Calculated properties

Task: estimate the PET-OMAD-S (machine-learned potential) result for Ca6PSbCl6 [#123].
Answer: bulk modulus 39 GPa